Computed values

With HSE06 on r2SCAN geometries, we obtain for a Zn atom (bonded to 4 O; 2.53 Å from the defect) at an O vacancy (charge +2; the missing O was bonded to 1 In, 2 Ga and 1 Zn; nearest metals In at 2.4 Å, Ga at 2.5 Å, Zn at 2.5 Å, Ga at 2.7 Å and Ga at 3.3 Å) in amorphous InGaZnO4 of low density (5.53 g/cm³) (remark: such values missed their lab check; a learned potential made the glass) a zinc-67 quadrupolar coupling C_Q of -35.9 MHz.